{"compound": "Ti2CN", "space_group": "P-3m1, no. 164", "system": "P-3m1 atomic arrangement with 100% mixed pairs", "method": "PET-OMat-S (machine-learned potential)", "atomic volume [Å³/atom]": 9.9}
{"compound": "IrLu5LaSe2", "space_group": "Amm2, no. 38", "method": "r2SCAN+SOC", "atomic volume [Å³/atom]": 24.0}
{"compound": "Cu3ScO6", "space_group": "Cmmm, no. 65", "system": "uniaxial strain ε = -1% along [010]", "method": "DFT-PBEsol", "calculated energy gap [eV]": 0.00}
{"compound": "Sn3NiEu", "space_group": "I4mm, no. 107", "method": "DFT-PBEsol", "heat of formation [eV/atom]": -0.53}
{"compound": "Zn3SeTe2", "space_group": "Cc, no. 9", "method": "DFT (r2SCAN)", "atomic volume [Å³/atom]": 26.5}
{"compound": "Fe2ReSi", "space_group": "Fm-3m, no. 225", "method": "DFT-PBEsol", "ρ [g/cc]": 11.62, "⟨d_NN⟩ [angstrom]": 2.473, "unit-cell parameter a [angstrom]": 5.712, "average of the 8 shortest interatomic distances from the Re site [angstrom]": 2.473}
{"compound": "Cd8Mg2S6TeSe3", "space_group": "Pm, no. 6", "method": "DFT (r2SCAN)", "unit-cell parameter a [angstrom]": 7.336, "b [angstrom]": 4.241, "lattice parameter c [angstrom]": 17.45, "ρ [g/cc]": 4.648, "⟨d_NN⟩ [angstrom]": 2.559, "conventional unit cell angle β [deg]": 97.97}
{"compound": "TiCaCl6", "space_group": "R-3m, no. 166", "method": "r2SCAN+D3(BJ)", "remark": "doubtful: it relaxed to a cell whose proportions differ from the given one's by over 8%; without LO-TO splitting", "ω_max(Γ) [cm^-1]": 367}